Computed values

PBE+U run on MnIO₄ in Pnma, No. 62 finished: a-axis lattice constant = 11.07 Å, b = 6.147 Å, cell parameter along the c axis = 4.896 Å
PBEsol run on MgS3 in P-421m finished: average volume per atom = 22.6 Å³ per atom
PBE run on R8 elemental tin in R3̄, No. 148, at 2.5 GPa finished: a-axis lattice constant = 11.26 Å, cell parameter along the c axis = 6.516 Å, ρ_calc = 6.616 g/cm3, average distance from each atom to its closest neighbor = 2.850 Å, average of the 4 shortest interatomic distances from the Sn site = 2.881 Å [experiment: Sn (β (white), I41/amd) at ambient pressure: density 7.31 g/cm³ (293 K)]
PBE+D3(BJ) run on ordered W₀.₂₅Mo₀.₇₅S₁.₅Se₀.₅ in P3m1, No. 156, +3% biaxial strain in the (0001) plane finished: E(ε) − E(0) = 24.81 meV atom⁻¹, average in-plane normal stress (+ tensile, − compressive) = 7.207 GPa